Compound & Case & Method & Remark & Areal density of N-N bonds [per nm²] & Shortest length of N-N bonds [Å] & Mean length of N-N bonds [Å] \\
\hline
Pt(111)/w-Al$_{0.67}$Sc$_{0.33}$N(0001)/Pt(111) capacitor in short circuit & 8 cation planes thick, ordered alloy with zigzag chains of the rarer cation, fcc Pt strained to fit the film, abrupt single-domain model, with 2/3 N added for each outermost cation at its top interface, polarized away from the top interface, at the interface that the polarization points away from & r2SCAN+rVV10 & not checked against measurements; an electrode reconstructed & 3.6 & 1.37 & 1.37 \\